According to DFT (PBEsol), NaAg3ZrSe4 (P-43m) has a compression modulus of 36 GPa.
At the SevenNet-l3i5+D3(BJ) (machine-learned potential) level, F3 Ge1 K1 (P21/m) shows a compression modulus of 16 GPa.
According to PET-OMat-S (machine-learned potential), tantalum nickel phosphide (TaNi2P2) (P-3m1) has a compression modulus of 184 GPa.
According to r2SCAN meta-GGA, rubidium lithium zinc selenide (RbLiZnSe2) (I-4m2) has a compression modulus of 29 GPa.